Calculated properties

Formula & System & Theory & Remark & Result \\
\hline
supported Cu_3 cluster on the θ-TaN(0001) surface with a complete NH layer in the next N positions & lowest form found, unreacted with the surface & DFT-PBEsol & the same calculation in r2SCAN+rVV10 missed its lab check; an idealized termination & energy per atom to break the cluster up completely into isolated adatoms on the surface 0.35 eV; binding energy of one atom to the rest of the adsorbed cluster, relative to an isolated adatom (positive if bound) 1.14 eV; per-atom energy with the bulk metal as zero 1.70 eV; Eb/n relative to isolated gas-phase atoms (positive = bound) 2.37 eV \\
Ag_5 on NH-terminated TiN(111), NH filling every site of the next N layer & lowest form found, unreacted with the surface & RPBE & the same calculation in r2SCAN+rVV10 missed its lab check; a larger cell may hold a lower, longer shape; an idealized termination & energy per atom to break the cluster up completely into isolated adatoms on the surface 0.80 eV; binding energy of one atom to the rest of the adsorbed cluster, relative to an isolated adatom (positive if bound) 1.16 eV; per-atom energy with the bulk metal as zero 0.89 eV; Eb/n relative to isolated gas-phase atoms (positive = bound) 1.13 eV; splitting energy into 3-atom + 2-atom adsorbed clusters 1.15 eV \\